Relaxed structures from a DFT study of Co on Al's site in GaAlAs2 (P-4m2)

They can include metastable forms and reference structures, such as a clean host or a free molecule. Learned potentials proposed many of the starting structures, and made any amorphous part.

A periodic cell (Al23As48CoGa24, charge -1, atomic moments summing to 2.6 μB), relaxed in r2SCAN:
96
Lattice="8.0284 0 -11.3381 4.0142 12.0426 -5.6691 8.0284 4.0142 11.3381" pbc="T T T"
Al 10.04 10.041 -14.17
As 10.034 8.029 -12.759
As 10.047 12.05 -12.761
As 14.055 12.097 -12.798
Ga 12.081 12.038 -11.357
Ga 8.027 0.033 -11.315
Ga 8.027 3.983 -11.311
Ga 8.029 8.019 -11.329
Ga 12.043 8.021 -11.33
Ga 8.039 12.041 -11.34
As 8.087 2.007 -9.874
As 8.035 6.013 -9.907
As 12.04 6.01 -9.915
As 8.028 10.034 -9.912
As 12.045 10.034 -9.916
As 16.054 14.048 -9.933
Al 6.05 2.009 -8.524
Co 10.035 2.01 -8.496
Al 6.025 6.018 -8.5
Al 10.04 5.996 -8.48
Al 6.019 10.046 -8.494
Al 10.04 10.034 -8.501
Al 14.047 10.033 -8.499
As 6.033 4.01 -7.09
As 10.038 3.963 -7.125
As 6.019 8.031 -7.089
As 10.03 8.027 -7.089
As 14.051 8.026 -7.087
As 6.024 12.049 -7.077
As 10.033 12.044 -7.094
As 14.05 12.046 -7.09
Ga 4.025 4.015 -5.671
Ga 8.065 4.016 -5.682
Ga 12.013 4.022 -5.686
Ga 4.013 8.037 -5.661
Ga 8.027 8.041 -5.66
Ga 12.037 8.028 -5.669
Ga 12.039 12.041 -5.673
Ga 16.057 12.041 -5.67
Ga 8.036 12.078 -5.644
As 8.037 2.003 -4.254
As 12.043 14.048 -4.251
As 4.017 2.007 -4.247
As 4.014 6.021 -4.242
As 8.03 6.025 -4.25
As 12.037 6.025 -4.245
As 4.02 10.044 -4.241
As 8.024 10.048 -4.241
As 12.041 10.035 -4.244
As 16.057 10.037 -4.242
As 16.057 14.048 -4.245
Al 2.011 2.008 -2.827
Al 6.033 2.008 -2.84
Al 10.041 2.009 -2.842
Al 2.008 6.012 -2.823
Al 6.027 6.021 -2.833
Al 10.032 6.025 -2.833
Al 14.044 6.022 -2.834
Al 10.03 10.042 -2.832
Al 14.047 10.033 -2.829
Al 6.023 10.061 -2.809
Al 14.047 14.051 -2.834
As 2.008 4.009 -1.407
As 6.019 4.013 -1.422
As 10.035 4.015 -1.422
As 14.052 4.015 -1.421
As 6.018 8.029 -1.421
As 10.035 8.031 -1.42
As 14.051 8.026 -1.418
As 14.05 12.044 -1.419
As 10.027 12.051 -1.424
Ga 4.02 3.977 0.025
Ga 8.025 4.014 -0.003
Ga 12.043 4.014 -0.003
Ga 8.024 8.023 0
Ga 12.042 8.028 0.002
Ga 7.999 12.032 -0.017
Ga 12.032 12.042 -0.004
As 8.025 6.019 1.427
As 12.046 6.019 1.423
As 8.024 10.028 1.425
As 12.042 10.038 1.425
As 12.04 14.048 1.426
As 3.958 2.006 1.47
Al 5.999 2.007 2.812
Al 6.014 6.015 2.838
Al 10.038 6.021 2.833
Al 10.032 10.036 2.835
Al 10.023 14.055 2.828
As 6.014 4.007 4.246
As 10.037 8.028 4.249
As 10.037 12.046 4.245
As 10.036 4.016 4.252
Ga 8.019 4.013 5.666
Ga 8.028 8.028 5.674
As 8.029 6.019 7.094

A periodic cell (Al23As48CoGa24, charge +2), relaxed in r2SCAN:
96
Lattice="8.0284 0 -11.3381 4.0142 12.0426 -5.6691 8.0284 4.0142 11.3381" pbc="T T T"
As 10.029 8.028 -12.766
As 10.03 12.034 -12.759
As 14.054 12.183 -12.846
Ga 12.035 8.04 -11.358
Ga 8.057 4.028 -11.333
Ga 12.025 12.073 -11.349
As 8.017 6.023 -9.921
As 12.054 6.031 -9.918
As 8.025 10.03 -9.92
As 12.049 10.047 -9.935
As 16.062 14.052 -9.904
As 8.176 2.007 -9.826
Al 6.048 2.005 -8.471
Co 10.033 2.004 -8.506
Al 10.034 5.997 -8.544
Al 10.025 10.031 -8.51
Al 14.044 10.043 -8.506
Al 14.052 14.048 -8.489
As 10.031 3.869 -7.184
As 6.016 4.018 -7.092
As 6.011 8.028 -7.096
As 10.04 7.998 -7.099
As 14.048 8.03 -7.103
As 6.02 12.043 -7.099
As 10.024 12.044 -7.068
As 14.039 12.041 -7.086
Ga 8.005 3.98 -5.677
Ga 12.059 3.977 -5.688
Ga 8.021 8.014 -5.693
Ga 12.047 8.019 -5.68
Ga 4.047 12.019 -5.656
Ga 7.994 12.013 -5.656
Ga 12.041 12.025 -5.656
Ga 16.047 12.036 -5.668
As 4.006 2.008 -4.261
As 8.036 6.007 -4.265
As 12.027 6.002 -4.272
As 16.055 10.03 -4.251
As 12.002 14.044 -4.259
As 8.027 2.004 -4.235
As 4.013 6.02 -4.249
As 4.002 10.024 -4.244
As 8.035 10.014 -4.248
As 12.05 10.011 -4.239
As 16.028 14.039 -4.247
Al 14.052 6.003 -2.853
Al 6.019 10.057 -2.866
Al 5.997 2.005 -2.829
Al 6.012 6.017 -2.839
Al 10.035 6.005 -2.838
Al 10.044 10.019 -2.834
Al 14.064 10.018 -2.825
Al 18.058 10.043 -2.844
Al 10.009 14.045 -2.809
Al 14.02 14.045 -2.832
Al 18.041 14.047 -2.842
As 2.007 4.009 -1.429
As 6.009 4.003 -1.396
As 10.039 4.01 -1.413
As 14.06 4.029 -1.396
As 10.045 8.014 -1.428
As 14.056 7.995 -1.41
As 6.027 8.05 -1.427
As 10.034 12.033 -1.429
As 14.039 12.034 -1.428
Ga 3.978 4.033 0.015
Ga 8.031 4.019 0.006
Ga 12.045 4.006 0.013
Ga 8.038 8.023 -0.011
Ga 12.047 8.023 0.002
Ga 12.046 12.037 0.002
Ga 16.048 12.049 -0.016
Ga 8.049 12.07 -0.006
As 8.051 6.026 1.421
As 12.084 6.018 1.417
As 8.004 10.039 1.396
As 12.036 10.033 1.416
As 12.038 14.046 1.415
As 3.866 2 1.51
Al 6.04 6.028 2.828
Al 10.065 6.026 2.836
Al 10.026 10.049 2.816
Al 14.039 10.036 2.829
Al 14.044 14.039 2.825
Al 10.057 14.055 2.853
As 6.023 4.018 4.236
As 10.03 4.014 4.239
As 10.024 8.039 4.232
As 10.024 12.042 4.245
Ga 8.034 4.01 5.669
Ga 12.025 4.009 5.67
Ga 8.021 8.032 5.66
Ga 12.022 8.034 5.663
Ga 12.032 12.03 5.656
As 8.025 6.02 7.073
Al 10.027 6.02 8.488

A periodic cell (Al23As48CoGa24, charge -2, atomic moments summing to 1.8 μB), relaxed in r2SCAN:
96
Lattice="8.0284 0 -11.3381 4.0142 12.0426 -5.6691 8.0284 4.0142 11.3381" pbc="T T T"
Al 10.053 10.043 -14.165
As 14.059 12.163 -12.857
As 10.054 12.051 -12.757
As 10.043 8.029 -12.748
Ga 12.126 12.032 -11.387
Ga 8.035 8.013 -11.319
Ga 12.055 8.014 -11.317
Ga 8.051 12.043 -11.339
As 8.005 2.006 -9.893
As 8.037 6.004 -9.907
As 12.027 6.002 -9.911
As 8.027 10.036 -9.91
As 12.044 10.035 -9.918
As 16.053 14.044 -9.941
Co 9.983 2.003 -8.622
Al 6.029 6.016 -8.498
Al 10.036 5.964 -8.454
Al 6.021 10.05 -8.486
Al 10.045 10.034 -8.501
Al 14.052 10.022 -8.511
As 10.043 3.887 -7.188
As 6.037 4.008 -7.09
As 6.026 8.031 -7.083
As 10.031 8.024 -7.095
As 14.041 8.023 -7.083
As 6.021 12.048 -7.065
As 10.034 12.043 -7.097
As 14.056 12.04 -7.105
Ga 4.038 4.01 -5.667
Ga 8.11 4.02 -5.72
Ga 11.97 4.017 -5.717
Ga 4.017 8.043 -5.656
Ga 8.038 8.041 -5.651
Ga 12.027 8.022 -5.66
Ga 16.055 12.038 -5.67
Ga 12.044 12.056 -5.685
Ga 8.044 12.104 -5.627
As 8.031 2.004 -4.278
As 8.027 6.019 -4.253
As 12.034 10.048 -4.259
As 16.078 14.055 -4.253
As 4.021 2.005 -4.237
As 4.013 6.021 -4.243
As 12.041 6.013 -4.248
As 16.061 10.031 -4.24
As 4.025 10.05 -4.242
As 8.019 10.052 -4.245
As 12.067 14.049 -4.241
Al 10.033 2.005 -2.866
Al 2.012 2.007 -2.813
Al 6.048 2.007 -2.843
Al 2.012 6.009 -2.812
Al 6.031 6.023 -2.834
Al 10.032 6.033 -2.841
Al 14.035 6.028 -2.832
Al 14.037 10.044 -2.842
Al 6.025 10.091 -2.789
Al 10.025 10.052 -2.837
Al 14.072 14.049 -2.838
As 2.006 4.01 -1.395
As 6.017 4.015 -1.429
As 10.03 4.012 -1.438
As 14.04 4.004 -1.44
As 6.017 8.033 -1.427
As 10.02 8.038 -1.422
As 14.039 8.044 -1.431
As 14.054 12.045 -1.414
As 10.025 12.051 -1.416
Ga 4.03 3.95 0.043
Ga 8.024 4.002 -0.01
Ga 12.035 4.024 -0.016
Ga 16.03 4.057 0.019
Ga 8.012 8.024 0.008
Ga 12.03 8.025 -0.007
Ga 16.032 7.985 0.023
Ga 7.955 12.033 -0.046
Ga 12.029 12.038 -0.003
As 8.007 6.008 1.421
As 12.01 6.021 1.424
As 8.034 10.035 1.423
As 12.044 10.03 1.426
As 12.045 14.051 1.423
As 3.978 2.006 1.502
Al 6.012 2.005 2.805
Al 6 6.007 2.84
Al 10.011 6.018 2.834
Al 14.044 6.021 2.809
Al 10.032 10.029 2.838
Al 10.015 14.045 2.815
As 10.037 12.043 4.249
As 6.01 4.003 4.251
As 10.041 4.012 4.253
As 10.043 8.024 4.257
Ga 8.015 4.018 5.662
Ga 8.025 8.021 5.672
As 8.029 6.019 7.104

A periodic cell (Al11As24CoGa12, charge +2), relaxed in HSE06:
48
Lattice="-4.0142 -8.0284 -5.6691 4.0142 -8.0284 5.6691 -8.0284 4.0142 5.6691" pbc="T T T"
Al -5.98 -6.008 -2.789
Co -1.993 -6.024 -2.754
As -6.029 -8.04 -1.452
As -2.021 -7.977 -1.539
As -2.034 -4.088 -1.523
As -1.982 -12.053 -1.394
As -6.06 -3.98 -1.401
Ga -4.039 -8.008 -0.034
Ga -11.992 -4.032 -0.003
Ga -8.093 -4.034 0.004
Ga -4.047 -4.042 -0.021
As -3.989 -10.025 1.38
As -0.017 -10.018 1.408
As -8.029 -6.037 1.4
As -4.008 -6.032 1.406
As -0.013 -6.036 1.43
As -4.057 -2.022 1.401
As -0.043 -2.031 1.387
As -8.228 -2.003 1.525
As 0.206 -14.048 1.553
Al -6.006 -10.017 2.792
Al -2.019 -10.016 2.834
Al -10.049 -6.073 2.759
Al -6.024 -6.016 2.811
Al -2.021 -6.032 2.846
Al -6.071 -2.027 2.849
Al -2.043 -2.03 2.82
As -6.02 -12.026 4.208
As -6.01 -8.03 4.224
As -6.012 -4.03 4.237
As -1.999 -4.023 4.236
As -6.015 -0.002 4.223
As -2.023 -8.041 4.277
As 2.019 -8.024 4.288
Ga -8.023 -3.983 5.619
Ga -8.019 -0.056 5.619
Ga -4.014 -0.024 5.648
Ga -7.972 -8.006 5.671
Ga -4.051 -8.001 5.673
Ga -0.005 -8.03 5.676
Ga -3.997 -4.007 5.653
Ga 0.006 -4.015 5.658
As -3.984 -6.013 7.091
As 0.064 -6.017 7.083
As -4.012 -2.012 7.079
Al -6.008 -5.981 8.443
Al -1.961 -6.026 8.485
Al -6.009 -2.012 8.484

A periodic cell (Al11As24CoGa12, charge +2), relaxed in HSE06 with forces of up to 0.13 eV/Å left:
48
Lattice="-4.0142 -8.0284 -5.6691 4.0142 -8.0284 5.6691 -8.0284 4.0142 5.6691" pbc="T T T"
Al -6.005 -6.015 -2.803
Co -2.004 -6.029 -2.8
As -1.996 -8.037 -1.461
As -2.027 -4.032 -1.45
As -2 -12.033 -1.415
As -6.024 -8.034 -1.435
As -6.041 -3.994 -1.406
Ga -4.017 -8.021 -0.029
Ga -8.071 -4.035 -0.006
Ga -4.032 -4.031 -0.009
As 0.06 -14.03 1.44
As -4.006 -10.03 1.396
As -0.013 -10.028 1.421
As -8.027 -6.034 1.4
As -3.999 -6.031 1.412
As 0.006 -6.037 1.433
As -8.095 -2.009 1.433
As -4.039 -2.014 1.409
As -0.032 -2.016 1.395
Al -6.017 -10.026 2.809
Al -2.022 -10.025 2.83
Al -10.045 -6.041 2.779
Al -6.019 -6.019 2.805
Al -2.003 -6.022 2.837
Al -6.043 -2.022 2.849
Al -2.026 -2.017 2.822
As -6.021 -12.039 4.218
As -6.015 -8.022 4.228
As -6.016 -4.031 4.24
As -2.005 -4.013 4.24
As -6.024 0 4.234
As -2.015 -8.035 4.26
As 2.013 -8.032 4.271
Ga -8.004 -7.995 5.647
Ga -8.026 -4.004 5.642
Ga -8.026 -0.039 5.642
Ga -4.035 -8.006 5.661
Ga -0.001 -8.034 5.666
Ga -4.002 -4.014 5.659
Ga 0.006 -4.015 5.659
Ga -4.016 -0.024 5.654
Ga -7.997 3.994 5.652
As -4.003 -6.019 7.089
As 0.032 -6.023 7.081
As -4.013 -2.014 7.083
Al -6.016 -6.014 8.475
Al -1.986 -6.029 8.484
Al -6.005 -2.009 8.495

A periodic cell (Al11As24CoGa12, net moment 2 μB), relaxed in HSE06 with forces of up to 0.19 eV/Å left:
48
Lattice="-4.0142 -8.0284 -5.6691 4.0142 -8.0284 5.6691 -8.0284 4.0142 5.6691" pbc="T T T"
Al -6.011 -6.02 -2.858
As -2.009 -12.028 -1.425
As -6.02 -8.018 -1.422
As -2.013 -7.97 -1.42
As -2.012 -4.069 -1.419
As -6.022 -4.019 -1.424
Ga -0.001 -16.031 -0.002
Ga -0.005 -12.069 0.003
Ga -4.006 -8.026 0.002
Ga -0.014 -8.028 -0.007
Ga -8.021 -3.988 0.004
Ga -4.009 -4.012 -0.004
Ga -0.01 -4.013 -0.01
As -4.014 -10.041 1.424
As 0 -10.049 1.416
As -8.027 -6.011 1.421
As -4.025 -6.017 1.432
As 0.001 -6.02 1.429
As -4.01 -2 1.426
As -0.001 -1.99 1.42
As 0.036 -14.05 1.462
As -8.065 -2.003 1.46
Al -6.021 -10.033 2.837
Al -2 -10.042 2.832
Al -10.033 -5.986 2.825
Al -6.027 -6.018 2.847
Al -2.012 -6.017 2.834
Co -10.034 -2.004 2.83
Al -6.034 -2.008 2.812
Al -2.005 -1.998 2.836
As -6.019 -12.042 4.249
As -2.007 -8.032 4.236
As 2.007 -8.042 4.244
As -2.01 -4.01 4.244
As -6.024 -0.002 4.246
As -6.023 -8.031 4.252
As -6.026 -4.006 4.25
Ga -4.006 -8.054 5.671
Ga -0.002 -8.032 5.659
Ga -4.017 -4.015 5.667
Ga -0.001 -4.015 5.666
Ga -4.016 0.004 5.662
As -4.012 -6.031 7.09
As -0.005 -6.026 7.088
As -4.014 -2.006 7.091
Al -6.019 -6.055 8.49
Al -2.007 -6.022 8.505
Al -6.021 -2.004 8.497

A periodic cell (Al11As24CoGa12, charge -1, net moment 3 μB), relaxed in HSE06:
48
Lattice="-4.0142 -8.0284 -5.6691 4.0142 -8.0284 5.6691 -8.0284 4.0142 5.6691" pbc="T T T"
Al -6.004 -6.022 -2.858
Al -2.005 -10.019 -2.814
Co -2.004 -6.018 -2.828
As -2.01 -12.043 -1.43
As -6.016 -8.021 -1.421
As -2.01 -8.005 -1.447
As -6.017 -4.023 -1.429
As -2.005 -4.038 -1.443
Ga -0.013 -16.024 0.017
Ga -0.012 -12.074 0.019
Ga -8.031 -8.02 -0.005
Ga -3.984 -8.039 -0.008
Ga -0.034 -8.046 -0.012
Ga -8.015 -3.985 0.013
Ga -3.987 -3.998 -0.016
Ga -0.032 -3.995 -0.007
As 0.032 -14.051 1.45
As -4.021 -10.041 1.431
As 0.008 -10.046 1.421
As -8.03 -6.015 1.421
As -4.018 -6.016 1.412
As 0.002 -6.023 1.407
As -8.053 -2.006 1.444
As -4.009 -2.002 1.428
As 0.011 -1.993 1.423
Al -1.998 -10.044 2.834
Al -6.02 -6.02 2.837
Al -2.005 -6.018 2.821
Al 1.999 -6.019 2.83
Al -6.035 -2.002 2.814
Al -1.997 -1.994 2.833
Al 2.003 -10.052 2.858
Al -6.026 -10.037 2.85
As -2.005 -8.025 4.232
As 2.005 -8.025 4.238
As -6.031 -4.008 4.243
As -2.009 -4.01 4.239
As -6.032 -0.002 4.247
As -6.025 -12.046 4.256
As -6.023 -8.025 4.254
Ga -4.002 -8.056 5.682
Ga 0 -8.029 5.666
Ga -4.022 -4.019 5.667
Ga 0.001 -4.016 5.67
As -4.024 -6.026 7.091
As -0.009 -6.024 7.094
As -4.015 -2.006 7.087
Al -2.016 -6.02 8.509

A periodic cell (Al11As24CoGa12, charge -2, net moment 2 μB), relaxed in HSE06 with forces of up to 0.12 eV/Å left:
48
Lattice="-4.0142 -8.0284 -5.6691 4.0142 -8.0284 5.6691 -8.0284 4.0142 5.6691" pbc="T T T"
Al -6.027 -6.024 -2.866
Al -2 -9.975 -2.779
As -1.993 -7.92 -1.488
As -1.988 -4.126 -1.492
As -2.022 -12.035 -1.443
As -6.008 -8.017 -1.411
As -6.007 -4.032 -1.426
Ga -0.032 -16.019 0.022
Ga -0.034 -12.086 0.024
Ga -4.016 -12.042 0.006
Ga -0.062 -8.055 -0.025
Ga -8.028 -8.011 0.004
Ga -3.938 -8.04 -0.031
Ga -7.989 -3.957 0.042
Ga -3.937 -3.995 -0.046
Ga -0.064 -3.984 -0.021
As -0.024 -14.055 1.437
As 0.009 -10.056 1.423
As -4.021 -10.038 1.437
As -8.026 -6.01 1.437
As -4.014 -6.014 1.403
As 0.002 -6.019 1.396
As -3.982 -2.005 1.428
As 0.032 -1.988 1.428
As -8.042 -2.003 1.49
Co -10.078 -2.008 2.728
Al -1.994 -10.054 2.837
Al -6.006 -6.022 2.844
Al -2.002 -6.016 2.813
Al 1.988 -6.02 2.828
Al -6.012 -1.998 2.805
Al -1.976 -1.983 2.832
Al 1.987 -10.095 2.893
Al -6.022 -10.039 2.866
As -2.004 -8.022 4.227
As 1.996 -8.033 4.224
As -6.029 -4.004 4.246
As -2.012 -4.007 4.24
As -6.016 -12.045 4.281
As -6.021 -8.026 4.272
As -6.032 -0.003 4.256
Ga -3.988 -8.082 5.707
Ga 0.001 -8.032 5.667
Ga -4.026 -4.027 5.677
As -4.042 -6.032 7.106
As -0.041 -6.024 7.098
As -4.011 -2.005 7.096
Al -2.037 -6.016 8.525

A periodic cell (Al11As24CoGa12, charge -4), relaxed in HSE06:
48
Lattice="-4.0142 -8.0284 -5.6691 4.0142 -8.0284 5.6691 -8.0284 4.0142 5.6691" pbc="T T T"
Al -5.922 -6.026 -2.921
Al -2.038 -9.945 -2.755
As -2.014 -7.846 -1.555
As -1.998 -4.195 -1.565
As -2.039 -12.041 -1.45
As -6.007 -7.997 -1.41
As -5.986 -4.054 -1.447
Ga -3.904 -3.984 -0.076
Ga -0.044 -15.956 0.045
Ga -3.908 -8.052 -0.042
Ga -0.123 -8.075 -0.048
Ga -8.05 -7.983 -0.016
Ga -7.979 -3.913 0.045
Ga -0.127 -3.947 -0.033
Ga -0.042 -12.171 0.05
As -0.002 -6.012 1.346
As -4.036 -10.064 1.445
As 0.004 -10.093 1.399
As -8.065 -5.993 1.442
As -4.032 -6.005 1.385
As -4.031 -1.986 1.433
As 0.007 -1.948 1.439
As 0.197 -14.071 1.53
As -8.218 -2.004 1.54
Al -1.981 -10.08 2.821
Al -6.027 -6.024 2.831
Al -2.002 -6.014 2.775
Al 1.961 -6.019 2.811
Co -10.035 -2.012 2.823
Al -6.113 -1.98 2.762
Al -2.008 -1.953 2.825
Al -6.036 -10.057 2.87
Al 1.954 -10.124 2.901
As -2.004 -8.021 4.186
As 1.98 -8.034 4.202
As -6.067 -3.99 4.225
As -2.035 -4.004 4.223
As -6.073 0 4.246
As -6.029 -12.063 4.281
As -6.035 -8.029 4.26
Ga -0.01 -8.027 5.648
Ga -3.988 -8.129 5.71
Ga -4.061 -4.035 5.662
Ga -0.018 -4.027 5.668
As -4.07 -6.043 7.097
As -0.019 -6.032 7.098
As -4.026 -1.997 7.077
Al -2.045 -6.018 8.506

A periodic cell (Al11As24CoGa12, charge -4), relaxed in HSE06:
48
Lattice="-4.0142 -8.0284 -5.6691 4.0142 -8.0284 5.6691 -8.0284 4.0142 5.6691" pbc="T T T"
Al -6.007 -6.033 -2.9
Al -2.029 -9.989 -2.793
As -2.039 -7.966 -1.467
As -2.025 -4.09 -1.483
As -6.013 -4.035 -1.462
As -2.024 -12.043 -1.45
As -6.035 -8.018 -1.432
Ga -0.034 -15.992 0.044
Ga -0.029 -12.12 0.049
Ga -0.075 -8.058 -0.014
Ga -8.041 -8.004 0.019
Ga -3.978 -8.047 -0.005
Ga -7.993 -3.972 0.01
Ga -3.965 -3.993 -0.023
Ga -0.077 -3.972 -0.013
As -0.02 -10.063 1.407
As -4.063 -10.04 1.426
As -8.065 -5.99 1.425
As -4.041 -6.016 1.398
As -0.017 -6.014 1.376
As -8.009 -2.001 1.395
As -4.016 -2.005 1.418
As -0.001 -1.979 1.419
As 0.053 -14.061 1.493
Al -2.019 -10.051 2.815
Al -6.036 -6.018 2.827
Al -2.01 -6.005 2.793
Al 1.976 -6.021 2.812
Co -9.939 -2.027 2.779
Al -6.032 -1.991 2.794
Al -2.003 -1.986 2.821
Al 1.969 -10.089 2.867
Al -6.046 -10.042 2.856
As -6.038 -8.023 4.249
As -2.003 -8.014 4.195
As 1.992 -8.035 4.21
As -6.054 -4 4.228
As -2.029 -4.007 4.223
As -6.054 0.006 4.242
As -6.041 -12.055 4.258
Ga -3.981 -8.062 5.677
Ga 0.002 -8.028 5.676
Ga -4.038 -4.02 5.689
Ga -0.006 -4.019 5.683
As -4.069 -6.041 7.082
As -0.051 -6.025 7.09
As -4.042 -1.999 7.086
Al -2.052 -6.02 8.497

A periodic cell (Al11As24CoGa12, charge -3, net moment 1 μB), relaxed in HSE06:
48
Lattice="-4.0142 -8.0284 -5.6691 4.0142 -8.0284 5.6691 -8.0284 4.0142 5.6691" pbc="T T T"
Ga -4.031 -7.972 -5.609
Al -6.005 -6.025 -2.891
Al -2.008 -9.986 -2.779
As -2.014 -7.953 -1.47
As -2.031 -4.103 -1.49
As -2.033 -12.052 -1.444
As -6.01 -8.016 -1.422
As -6.01 -4.043 -1.439
Ga -0.042 -12.107 0.041
Ga -3.941 -8.053 -0.006
Ga -0.056 -8.059 -0.008
Ga -8.029 -8.005 0.001
Ga -7.988 -3.977 0.031
Ga -3.965 -3.99 -0.027
Ga -0.085 -3.974 -0.029
As -4.035 -10.051 1.449
As -0.005 -10.067 1.427
As -8.039 -6.004 1.44
As -4.031 -6.01 1.403
As -0.005 -6.005 1.382
As -7.989 -1.994 1.417
As -3.99 -2.01 1.441
As 0.025 -1.997 1.431
As 0.045 -14.049 1.492
Al -1.998 -10.054 2.837
Al -6.016 -6.004 2.841
Al -2.001 -6.003 2.792
Al 1.985 -6.032 2.816
Co -9.952 -2.031 2.754
Al -6.01 -2.006 2.804
Al -1.975 -1.991 2.832
Al -6.029 -10.061 2.866
Al 1.982 -10.079 2.884
As -1.981 -8.006 4.209
As 2.013 -8.029 4.225
As -2.031 -4.013 4.236
As -6.048 0.003 4.244
As -6.028 -12.055 4.286
As -6.034 -8.027 4.254
As -6.037 -3.996 4.252
Ga -3.976 -8.055 5.672
Ga 0.029 -8.027 5.685
Ga -4.03 -4.02 5.699
Ga -0.022 -4.013 5.679
As -4.051 -6.038 7.103
As -0.043 -6.009 7.1
As -4.024 -1.995 7.098
Al -2.037 -6.001 8.513

A periodic cell (Al11As24CoGa12, charge +1, net moment 1 μB), relaxed in HSE06:
48
Lattice="-4.0142 -8.0284 -5.6691 4.0142 -8.0284 5.6691 -8.0284 4.0142 5.6691" pbc="T T T"
Al -6.05 -6.014 -2.847
Co -2.016 -6.023 -2.843
As -6.031 -8.033 -1.452
As -2.006 -8.019 -1.468
As -2.013 -4.036 -1.461
As -2.014 -12.041 -1.417
As -6.051 -3.995 -1.42
Ga -0.011 -16.036 0.014
Ga -0.01 -12.045 0.009
Ga -4.023 -8.013 -0.039
Ga -8.055 -4.005 0.026
Ga -4.028 -4.036 -0.033
As -4.026 -10.028 1.394
As -0.025 -10.033 1.42
As -8.015 -6.03 1.415
As -4.018 -6.029 1.412
As -0.011 -6.027 1.414
As -4.003 -2.012 1.391
As -0.003 -2.01 1.397
As 0.013 -14.035 1.49
As -8.046 -2.004 1.495
Al -6.022 -10.02 2.832
Al -2.036 -10.015 2.829
Al 1.992 -10.018 2.813
Al -10.032 -6.032 2.796
Al -6.019 -6.027 2.84
Al -2.016 -6.019 2.83
Al -5.998 -2.021 2.82
Al -2.005 -2.017 2.809
As -6.013 -4.02 4.246
As -2.012 -4.01 4.234
As -6.009 -0.006 4.236
As -6.033 -12.018 4.264
As -6.022 -8.034 4.269
As -2.031 -8.026 4.259
As 1.993 -8.018 4.264
Ga -8.04 -4.006 5.633
Ga -8.028 -0.021 5.626
Ga -4.03 -8.026 5.703
Ga -0.02 -8.015 5.668
Ga -4.008 -4.009 5.664
Ga -0.013 -4.014 5.659
Ga -4.006 -0.011 5.658
As -4.019 -6.01 7.105
As -0.028 -6.012 7.099
As -4.015 -2.008 7.09
Al -2.021 -6.009 8.521
Al -6.028 -2.004 8.485

A periodic cell (Al11As24CoGa12, net moment 4 μB), relaxed in HSE06:
48
Lattice="-4.0142 -8.0284 -5.6691 4.0142 -8.0284 5.6691 -8.0284 4.0142 5.6691" pbc="T T T"
Al -6.003 -6.02 -2.847
Co -2.006 -6.012 -2.824
As -2.009 -12.042 -1.429
As -6.02 -8.024 -1.427
As -2 -8.018 -1.423
As -6.02 -4.018 -1.429
As -2.018 -4.015 -1.412
Ga -0.009 -12.061 0.006
Ga -8.03 -8.022 -0.005
Ga -4.008 -8.023 -0.004
Ga -0.007 -8.039 -0.004
Ga -12.035 -4.012 0
Ga -8.02 -3.996 0.003
Ga -4.015 -4.001 0.003
Ga -0.008 -4.014 -0.005
As 0.033 -14.056 1.438
As -4.012 -10.038 1.419
As 0.003 -10.047 1.423
As -8.022 -6.015 1.421
As -4.015 -6.018 1.423
As -0.006 -6.027 1.42
As -8.065 -2.006 1.437
As -4.024 -1.999 1.434
As 0.002 -2.003 1.43
Al -6.023 -10.032 2.827
Al -2.003 -10.038 2.834
Al -10.027 -6.009 2.829
Al -6.02 -6.024 2.841
Al -2.01 -6.021 2.837
Al -6.045 -2.006 2.827
Al -2.009 -2.003 2.837
As -6.017 -12.035 4.244
As -6.028 -8.036 4.248
As -2.011 -8.033 4.245
As 2.008 -8.029 4.246
As -6.025 -4.011 4.242
As -2.009 -4.013 4.243
As -6.027 0.001 4.243
Ga -4.021 -8.033 5.673
Ga -0.002 -8.028 5.669
Ga -4.017 -4.013 5.665
Ga 0 -4.013 5.667
As -4.009 -6.021 7.092
As 0.003 -6.021 7.09
As -4.019 -2.004 7.084
Al -6.017 -6.031 8.495
Al -2.002 -6.017 8.507
Al -6.026 -2.005 8.493

A periodic cell (Al11As24CoGa12, charge +2), relaxed in DD-RSH-CAM with forces of up to 0.15 eV/Å left:
48
Lattice="-4.0142 -8.0284 -5.6691 4.0142 -8.0284 5.6691 -8.0284 4.0142 5.6691" pbc="T T T"
Al -6.021 -5.998 -2.817
Co -1.994 -6.024 -2.671
As -2.036 -8.12 -1.54
As -6.032 -8.046 -1.462
As -2.052 -3.943 -1.541
As -1.984 -12.094 -1.391
As -6.077 -3.985 -1.385
Ga -4.023 -8.03 -0.064
Ga -12.001 -3.993 0.033
Ga -4.032 -4.028 -0.049
Ga -8.076 -3.989 0.056
As -4.004 -10.041 1.397
As -0.017 -10.015 1.434
As -8.015 -6.05 1.422
As -4.006 -6.04 1.395
As -0.028 -6.034 1.376
As -4.018 -2.019 1.401
As -0.009 -2.044 1.389
As 0.104 -14.042 1.608
As -8.131 -1.991 1.567
Al -6.013 -10.022 2.798
Al -2.024 -10.022 2.832
Al -10.037 -6.131 2.767
Al -6.01 -6.038 2.816
Al -2.012 -6.037 2.814
Al -6.027 -2.021 2.802
Al -2.01 -2.02 2.793
As -6.006 -4.031 4.221
As -1.995 -4.022 4.208
As -6.003 -0.012 4.218
As -6.018 -12.008 4.256
As -6.007 -8.049 4.258
As -2.022 -8.03 4.267
As 2.031 -7.974 4.283
Ga -8.043 -4.016 5.577
Ga -3.992 -4.004 5.625
Ga -0.007 -4.028 5.644
Ga -8.052 -0.028 5.559
Ga -4.003 -0.009 5.634
Ga -7.988 -8.049 5.7
Ga -4.025 -8.042 5.7
Ga 0.002 -8.027 5.656
As -3.987 -5.997 7.096
As 0.013 -6.021 7.109
As -4.012 -2.015 7.08
Al -6.006 -5.916 8.442
Al -6.032 -2.007 8.445
Al -1.991 -6.004 8.51
